Simulation summary

HSE06 run on Y4Ni3MnO12 (yttrium nickel manganese oxide) in P-1, no. 2 finished: theoretical direct gap Eg^dir = 1.53 eV
r2SCAN+rVV10 shifted to the HSE06 gap run on C6H8N2O2S2 in P21/c finished: optical absorption edge at 1 μm⁻¹ (direct transitions only) = 4.02 eV, theoretical absorption onset relative to the band gap = 0.07 eV, optical absorption edge at 10 μm⁻¹ (direct transitions only) = 4.03 eV, α_dir(589 nm) = 0.00 per μm, ideal solar cell efficiency η (thickness L = 0.5 μm, direct absorption) = 0.0 %
r2SCAN+rVV10 run on Cs2SeS in P21/c, no. 14 finished: average Bader volume of Cs = 39.0 Å^3, average Bader volume of Se = 38.1 Å^3, average Bader volume of S = 36.3 Å^3
r2SCAN+rVV10 run on Cu2InTe3 in Cc finished: 3d-projected electron count per Cu site in the occupied bands = 9.8, normalized first moment of the occupied Cu 3d projected density of states about EF = -2.46 eV, 5s-projected electron count per In site in the occupied bands = 1.2, normalized first moment of the occupied In 5s projected density of states about EF = -6.06 eV, 5p-projected electron count per In site in the occupied bands = 1.7, 5s-projected electron count per Te site in the occupied bands = 1.8
r²SCAN run on Zr3Ti4As4 (zirconium titanium arsenide) in Immm, no. 71 finished: plasma energy = 2.80 eV, root-mean-square Fermi velocity = 3.20 ×10⁵ m/s, electrical resistivity times electron MFP = 20.9 ×10⁻¹⁶ Ω m², smallest principal plasma frequency = 2.65 eV, largest principal value of ωp = 2.92 eV, product of bulk resistivity and mean free path (ρ0λ) along the optimal axis = 18.6 ×10⁻¹⁶ Ω m²
r2SCAN+rVV10 run on Cs4GaCl5 (cesium gallium chloride) in I4, no. 79 finished: mh (∥ ab) = 34 m0, effective hole mass along the crystallographic c axis = 1.1 m0
r2SCAN+rVV10 run on C8H12I2 in C2/c finished: elastic constant C46 = 1.2 GPa
r2SCAN+U run on Bi2NiTiO6 (bismuth nickel titanium oxide) in P21/c, no. 14 finished: bismuth electric field gradient (Vzz) = -13.6 ×10²¹ V/m², Bi quadrupolar asymmetry parameter ηQ = 0.29, modulus of the bismuth nuclear quadrupole coupling e²Qq/h = 139 MHz, frequency of the uppermost Bi NQR line = 23.0 MHz, nickel electric field gradient (Vzz) = -0.92 ×10²¹ V/m², Ni quadrupolar asymmetry parameter ηQ = 0.32